First-principles data

[DFT (PBE)] Ni2CoSi6 (P-3m1), -4.5% biaxial strain in the (0001) plane, other dimensions held: theoretical bandgap = 0.00 eV